Calculated properties

Task: estimate the hybrid DFT (HSE06) result for O_i near the a-HfO$_{2}$/a-SiO$_{2}$ interface (at a depth of 0.7 Å in amorphous SiO$_{2}$ from interface 2, first shell of 1 Hf + 1 Si for defect charge 0 and 2 Hf + 1 Si for -2) (remark: one site in one model; a metastable level; its depth differs with its charge; this method missed its lab check; includes rebonding).
Answer: E − E$_{V}$ of amorphous HfO$_{2}$ for the vertical -1 → -2 transition 3.67 eV, structural relaxation energy after vertical charging, q = -1 to q = -2 2.03 eV and offset ΔQ of the potential energy minima in the configuration coordinate diagram, -1/-2 7.2 amu^½ Å

Q: What does hybrid DFT (HSE06) give for H_i near the a-HfO$_{2}$/a-Al$_{2}$O$_{3}$ interface (0.8 Å from interface 2 in a-Al$_{2}$O$_{3}$, bonded to 1 O for q = +1 and to 2 Hf for q = -1) (remark: one site in one model; a metastable level; the H stays a proton, with its electrons on the stack's own atoms; a charge may be bound only by the small cell; its depth differs with its charge; this method missed its lab check; includes rebonding)?
A: The E − E$_{V}$ of amorphous HfO$_{2}$ for the vertical 0 → +1 transition is 2.93 eV, the structural relaxation energy after vertical charging, q = 0 to q = +1 is 2.02 eV and the offset ΔQ of the potential energy minima in the configuration coordinate diagram, +1/0 is 21.9 amu^½ Å.